Calculated properties

With HSE06 hybrid DFT, we obtain for interstitial Sc in Si (charge +2, spin 1/2, about C3v symmetry, nucleus: Si with 4 Si at 2.35 Å, 5.97 Å from the atom with the most spin, mean of 3 alike) a local spin population from Voronoi analysis of 0.006 electrons, a spin-up minus spin-down s occupation in the atom's PAW sphere of 0.001 electrons and an atomic p spin population ρ$_p$ (PAW sphere) of 0.002 electrons.
With HSE06 hybrid DFT, we obtain for interstitial Ti in 4H-SiC [#186] (4H polytype, charge +3, spin 1/2, about Cs symmetry, nucleus: Ti with 6 C at 1.96 to 2.42 Å and 6 Si at 2.23 to 2.54 Å, part of the defect and with the most spin) a local spin population from Voronoi analysis of 0.640 electrons, a spin-up minus spin-down s occupation in the atom's PAW sphere of 0.005 electrons, an atomic p spin population ρ$_p$ (PAW sphere) of 0.008 electrons and an atomic d spin population ρ$_d$ (PAW sphere) of 0.631 electrons.